With DFT (r2SCAN), we obtain for a Ca₁₂Zn₅In(011) slab [Immm, no. 71] (terminated by Ca over Zn and, on the other side, terminated by Zn over 2 Ca) a mean surface energy of 0.65 J/m² and a mean tensile surface stress averaged over directions of 0.2 N/m.
Calculations on a half-Heusler TiFeSb(100) slab (terminated by Fe over TiSb and, on the other side, terminated by TiSb over Fe) with DFT (r2SCAN) yield a mean surface energy of 1.60 J/m² and a mean tensile surface stress averaged over directions of 1.5 N/m.
Calculations on a DyOs₂Si₂(001) slab [I4/mmm, no. 139] (terminated by Si over 2 Os and, on the other side, terminated by Dy over Si) with DFT (r2SCAN) yield a mean surface energy of 1.77 J/m² and a mean tensile surface stress averaged over directions of 0.2 N/m.
With r2SCAN+rVV10, we obtain for an In₂Bi(0001) slab [P6₃/mmc, no. 194] (terminated by InBi over In and, on the other side, terminated by In over InBi) a mean surface energy of 0.51 J/m² and a mean tensile surface stress averaged over directions of 0.5 N/m.
With DFT (r2SCAN), we obtain for a Sr₂MgMoO₆(001) slab [I4/m, no. 87] (terminated by MgMoO₄ over Sr₂O₂ and, on the other side, terminated by Sr₂O₂ over MgMoO₄) a mean surface energy of 1.24 J/m², a filled surface states above valence top of 0.77 eV and a mean tensile surface stress averaged over directions of 1.8 N/m.
Calculations on an YPd₂Al(10-10) slab [P6₃/mmc, no. 194] (terminated by 2 Al over YPd₂ and, on the other side, terminated by YPd₂ over YPd₂) with DFT (r2SCAN) yield a mean surface energy of 1.55 J/m² and a mean tensile surface stress averaged over directions of 0.7 N/m.
With DFT (r2SCAN), we obtain for a Cu₂HgSiSe₂S₂(001) slab [C2, no. 5] (terminated by half a layer of Hg over Se) a mean surface energy of 0.39 J/m² and a mean tensile surface stress averaged over directions of 0.1 N/m.
Calculations on a ZnMnHfS₄(001) slab [Imma, no. 74] (terminated by Hf₂S₄ over Zn and, on the other side, terminated by Zn over 2 S) with DFT (r2SCAN) yield a mean surface energy of 0.61 J/m² and a mean tensile surface stress averaged over directions of 0.8 N/m.